Compound & Space group & System & Method & Remark & Result \\
\hline
trigonal Ga4Al2N5Sb & P3m1, No. 156 & - & PBEsol & - & calculated energy band gap 0.00 eV \\
monoclinic CdZnGa4O8 & C2/m, No. 12 & (001)-plane biaxial strain: -0.5% & PBE & - & electron effective mass m* 0.19 m_e \\
rhombohedral InScAsCl & R3m, No. 160 & - & r2SCAN+rVV10 & - & calculated direct gap Eg,dir 1.674 eV \\
cubic Ga2MnSi & Fm-3m, No. 225 & - & PBEsol & not the ground state & net magnetic moment μ 0.83 μB/atom \\